compound; space group; method; remark; energy of mixing ΔE_mix (reference states: Ti3TaSi4 and Ti3NbSi4, both in space group Pmmm) [meV per atom]
orthorhombic Ti6TaNbSi8; Cmmm, #65; revTPSS; doubtful: it includes the strain energy of another functional's geometry; 0.024